Q: What does HSE give for Fe on Ga's site in wurtzite GaN (space group P63mc) (charge 0, spin 5/2, about C3v symmetry, nucleus: Ga with 4 N at 1.95 Å, 3.18 Å from the atom with the most spin, mean of 3 alike)?
A: The ⁶⁹Ga quadrupolar coupling constant CQ is 2.20 MHz, the quadrupole asymmetry parameter is 0.47, the integrated spin magnetization in the atom's Voronoi volume is 0.009 electrons, the integrated s spin density inside the atomic PAW sphere is 0.001 electrons, the p-projected spin magnetization within the atom's PAW sphere is 0.005 electrons and the d-projected spin magnetization within the atom's PAW sphere is 0.003 electrons.